Computed values

When Zr substituting for Ti (next to 1 C and 5 N) in Ti3HfCN3 (Amm2) (8.33% Zr) is calculated with r2SCAN, the lattice constant a is 3.093 Å, the lattice constant b is 8.723 Å, the lattice constant c is 6.180 Å, the mean distance from the doped site to its 6 nearest neighbours is 2.239 Å and the change in volume per atom is 1.667 %.